Simulation summary

According to r²SCAN+U+rVV10, MnFr<sub>2</sub>Cl<sub>4</sub> [I4/mmm] has a calculated VBM–CBM gap of 4.43 eV.

According to HSE06 hybrid DFT, alpha-aluminium oxide has a calculated VBM–CBM gap of 8.10 eV. As measured, it has a band gap of 8.8 eV (α, direct).

According to HSE06 hybrid DFT, Sc<sub>3</sub>SbTe<sub>2</sub> [Immm] has a calculated VBM–CBM gap of 0.00 eV.

At the HSE06 hybrid DFT level, C<sub>13</sub>H<sub>13</sub>NOS [Pc] shows a calculated VBM–CBM gap of 4.33 eV.

According to HSE06 hybrid DFT, TlKCs<sub>2</sub>Br<sub>6</sub> [Fm-3m] has a calculated VBM–CBM gap of 2.60 eV.

According to r2SCAN meta-GGA, CaLa3Al8 [R3m] has a calculated VBM–CBM gap of 0.00 eV.

At the r2SCAN meta-GGA level, AuPtHf [I4mm] shows a calculated VBM–CBM gap of 0.00 eV.

According to HSE06 hybrid DFT, U<sub>2</sub>NiRbS<sub>4</sub> [Cmcm] has a calculated VBM–CBM gap of 0.34 eV.

According to r²SCAN+U, NpNaRbCl<sub>5</sub> [C2/c] has a calculated VBM–CBM gap of 2.73 eV.

According to HSE06 hybrid DFT, W<sub>2</sub>ScAgO<sub>8</sub> [P1] has a calculated VBM–CBM gap of 3.39 eV.

At the HSE06 hybrid DFT level, RbLaGeC<sub>4</sub>N<sub>8</sub> [I-4] shows a calculated VBM–CBM gap of 5.04 eV.

At the HSE06 hybrid DFT level, TiRb<sub>2</sub>Se<sub>2</sub>S [P-1] shows a calculated VBM–CBM gap of 2.20 eV.

According to r2SCAN meta-GGA, PtHf<sub>3</sub>C [Cmcm] has a calculated VBM–CBM gap of 0.00 eV.

According to HSE06 hybrid DFT, Pd<sub>2</sub>NaRb<sub>3</sub>As<sub>2</sub> [Pm] has a calculated VBM–CBM gap of 0.00 eV.

According to HSE06 hybrid DFT, Ni<sub>5</sub>GeSi [P4/mmm] has a calculated VBM–CBM gap of 0.00 eV.

According to HSE06 hybrid DFT, LaAcO<sub>4</sub> [Cm] has a calculated VBM–CBM gap of 5.25 eV.

According to HSE06 hybrid DFT, MoZnF<sub>5</sub> [P2<sub>1</sub>/c] has a calculated VBM–CBM gap of 3.79 eV.

At the r²SCAN+rVV10 level, C<sub>7</sub>H<sub>4</sub>BrF<sub>2</sub>NO [P2<sub>1</sub>2<sub>1</sub>2<sub>1</sub>] shows a calculated VBM–CBM gap of 4.10 eV.

According to HSE06 hybrid DFT, LaAuAsO [P4/nmm] has a calculated VBM–CBM gap of 0.00 eV.

At the HSE06 hybrid DFT level, ZnRb<sub>2</sub>Ge [Cmcm] shows a calculated VBM–CBM gap of 0.76 eV.

According to HSE06 hybrid DFT, TlAg3ZrSe4 [P-43m] has a calculated VBM–CBM gap of 2.57 eV.

According to r2SCAN meta-GGA, SrCu2Zn4 [I4/mmm] has a calculated VBM–CBM gap of 0.00 eV.

According to HSE06 hybrid DFT, CaMo<sub>3</sub>B<sub>4</sub>O<sub>12</sub> [C2] has a calculated VBM–CBM gap of 0.86 eV.

According to r²SCAN+rVV10, Ca4AsS2Br [I4/mmm] has a calculated VBM–CBM gap of 1.66 eV.